Formula & Space group & Case & Method & Computed E$_g$ [eV] \\
\hline
Y$_2$MnZrS$_6$ & R3 & UUD spin structure & r²SCAN & 1.74 \\
AgZnNbO4 & I-4 & on the lattice of AgZnVO4 & HSE06 & 3.63 \\